First-principles data

| formula | symmetry | method | result |
|---|---|---|---|
| Cs2NaLuAs2 | Ibam | r2SCAN+rVV10 | electrons per atom (filled shells, Cs 5p) 5.9; band centre from the valence band top (filled shells, Cs 5p) -9.49 eV; electrons per atom (filled shells, Lu 5d) 2.0; electrons per atom (filled shells, Lu 4f) 14; band centre from the valence band top (filled shells, Lu 4f) -4.29 eV; electrons per atom (filled shells, As 4s) 1.6 |
| orthorhombic PrMnO3 | - | r2SCAN+U | states at the Fermi level per eV per atom of its element (Pr 5d) 0.002; states at the Fermi level per eV per atom of its element (Mn 3d) 0.079; states at the Fermi level per eV per atom of its element (O 2p) 0.025 |
| D024 HfPd3 | P63/mmc | r2SCAN | electrons per atom (filled shells, Hf 5d) 2.7; band centre from the Fermi level (filled shells, Hf 5d) -3.60 eV; electrons per atom (filled shells, Pd 4d) 9.3; band centre from the Fermi level (filled shells, Pd 4d) -3.68 eV |
| Eu5Ru2O12 | C2/m | r2SCAN | mean electron effective mass 32.00 electron masses |